Calculated properties

compound & space group & method & result \\
\hline
Gd$_{4}$B$_{2}$N$_{5}$ & No. 12 & r²SCAN & minimum B–N interatomic distance 1.46 Å; minimum Gd–N interatomic distance 2.32 Å \\
GdBiCu2O2S2 & P4mm & r²SCAN & minimum Bi–O interatomic distance 2.27 Å; minimum Gd–O interatomic distance 2.30 Å; minimum Cu–S interatomic distance 2.36 Å \\
LaPtAu & No. 44 & r²SCAN & minimum Pt–Au interatomic distance 2.73 Å; minimum La–Pt interatomic distance 3.06 Å \\
Ca2Pt4Ge3Si & P-4m2 & r²SCAN & minimum Pt–Ge interatomic distance 2.47 Å; minimum Pt–Si interatomic distance 2.47 Å; minimum Ca–Ge interatomic distance 3.25 Å \\